- orthorhombic Sr2Ag4BiSb3 (strontium silver bismuth antimonide) [C222, #21], point defect Ga_{Sb} (4-fold site), substituted fraction x = 1/9: HSE06 hybrid DFT near-Fermi-level density of states (DOS, window half-width ≈ 0.4 eV) 0.238 states/eV per atom
- orthorhombic V5Ge (vanadium germanide) [Cmmm, #65], (100) surface plane, 4.1 Å slab: DFT (PBEsol) work function φ 4.66 eV
- tetragonal Ti-Ni compound Ti5Ni3 [P4/mmm, #123]: r2SCAN+rVV10 near-Fermi-level density of states (DOS, window half-width ≈ 0.4 eV) 0.982 states/eV per atom
- chalcopyrite-type ZnSnP2, point defect Fe_{Sn}, substituted fraction x = 1/8: r2SCAN meta-GGA cell spin magnetic moment 4 μ_B, largest atomic spin magnetic moment 3.361 μ_B